tetragonal (P42/nmc) Hf0.5Zr0.5O2:Al with Al at a cation-site fraction of 6.25% and compensating V_O at an O-site fraction of 1.56%, clamped to the polar phase's (001) plane at 0% biaxial strain, in its own lowest orientation, one quasi-random Hf15Zr15Al2O63 cell | r²SCAN (remark: not checked against measurements; the tetragonal cell is distorted, and is tetragonal only on average) | smallest pseudocubic lattice constant: 5.030 Å | second-longest pseudocubic lattice parameter: 5.090 Å | max(apc, bpc, cpc): 5.261 Å
elemental silicon (Si), osmium at an interstitial site (Os_i), charge 0, spin 1, about Td symmetry, nucleus: Si with 4 Si at 2.35 to 2.39 Å and 1 Os at 2.71 Å, 2.71 Å from the atom with the most spin, mean of 6 alike | DD-PBE0 on HSE06 geometries | integrated spin magnetization in the atom's Voronoi volume: 0.018 electrons
reaction of NH3 with Ge(OH)3–OGe(OH)3 (model compound for GeO2) that cleaves the Ge–O linkage in aqueous solution, 3 further explicit waters, etchant at 1 mol/L, associative path | ωB97M-V/SMD//B3LYP-D4 (remark: this method missed its lab check) | Δ‡G at 25 °C (greatest increase from the reactants or any preceding local minimum): 56.3 kJ/mol | log10 of the pseudo-first-order Eyring rate constant per bond in s⁻¹ at 25 °C and 1 mol/L etchant: 2.9 | log10 of the bimolecular Eyring rate constant per bond (L mol⁻¹ s⁻¹, 25 °C, dilute limit): 2.9
O adlayer on the Al-terminated Al3Ti(110) surface, 1.4 nm² cell | r²SCAN+rVV10//rev-vdW-DF2 (remark: not checked against measurements; lies above a mixture of thinner and denser layers in rev-vdW-DF2; may be too high, as it was run without spin) | average formation energy per adsorbate at a coverage of 2.1 nm⁻², relative to gas-phase O2: -4.42 eV | average formation energy per adsorbate at a coverage of 4.3 nm⁻², relative to gas-phase O2: -4.34 eV | average formation energy per adsorbate at a coverage of 6.4 nm⁻², relative to gas-phase O2: -4.34 eV
F atom loss from gas-phase CHF=CF to form CHFC, parent molecule: 1,2-difluorovinyl radical | B2GP-PLYP-D3(BJ)//ωB97X-D3(BJ) (remark: not checked against measurements) | ΔE_diss(0 K): 4.36 eV
Ru (0001), bare, reaction Ru(cymene)(chd) → C16H21Ru* + H* (by C-H scission; Ru(cymene)(chd) = (1,3-cyclohexadiene)(p-cymene)ruthenium) at a full inhibitor layer of acetylacetone (enol) (bound by Hacac → C5H7O2* + ½ H2; 2.5 per nm²), less one molecule per cell,, 1.57 nm² cell | r²SCAN+rVV10 | reacting C-H distance at the transition state: 1.61 Å | reacting H-Ru distance at the transition state: 1.62 Å | reacting C-Ru distance at the transition state: 2.17 Å
SiO2-covered Si(001) strained by 1.5% in biaxial compression, Si atom (bonded to 3 O at 1.61 to 1.63 Å and 1 Si at 2.32 Å; 0.5 Å into the Si from the interface) in a stack | HSE (remark: one small model of the interface) | ground-state IAO charge of Si: 1.45 e
amorphous In-Zn-O with In:Zn = 1:3, Zn atom (bonded to 4 O at 1.97 to 2.04 Å), defect-free, quenched sample 1 | r²SCAN (remark: such values missed their lab check; a learned potential made the glass; the sign means little, as η is near 1) | ⁶⁷Zn NQCC (C_Q): 13.8 MHz | η (EFG): 0.94
second transition state in the aqueous oxidation of the Si-Si bond of SiH2(OH)-SiH2OH (a cluster model of silicon) by HO2⁻, 3 further explicit waters, etchant at 1 mol/L, multistep oxidation; at this point: Si-O forms, Si-Si breaks, O-O breaks and H transfer | B3LYP-D4/C-PCM | Si–Si distance to the leaving group: 2.406 Å | imaginary frequency magnitude: 447 cm⁻¹
F on O's site in amorphous In-Ga-Zn oxide (In:Ga:Zn = 4:2:3) | HSE06 (relaxed in HSE06) (remark: a learned potential made the glass; not checked against measurements; the sites that gave a value needn't be typical) | O vacancy filling energy standard deviation across sites (½F2 as the source, initial charge +2, final charge +1, Fermi energy at the CBM): 0.32 eV
p(2×1)-O/Mo(110) (0.5 ML, threefold hollow), surface Mo atom (bonded to 2 O and 10 Mo, and to O of the adsorbate; 1.1 Å below the adsorbate-free surface's top heavy atom) beside intact adsorbed acetone, coverage 0.89 per nm² | r²SCAN on r²SCAN+rVV10 geometries | initial-state Bader charge of Mo (no core hole): 0.75 e | Bader charge on core-ionised Mo, counting the hole's positive charge: 0.29 e
amorphous SiO2 with 4.1 OH per nm², reaction O-H* + Si2Cl6 → O-Si(SiCl3)Cl2* + HCl, 1.45 nm² cell, gas at 10 Pa | transition-state theory on ωB97M-V//r²SCAN+rVV10 (remark: r2SCAN+rVV10 missed its lab check on sticking probabilities; one patch of a glass that a learned potential made; the saddle may be that of another motion; the slab has a lower form) | Arrhenius parameter Ea for the rate constant from the adsorbed state at 250 °C: 0.83 eV | log k (base 10, k in s⁻¹) for the surface reaction from the adsorbed state at 250 °C: 3.4 | log10 kr (reverse reaction, kr in s⁻¹) at 250 °C: 1.1 | base-10 logarithm of the reactive sticking coefficient, 250 °C: -6.7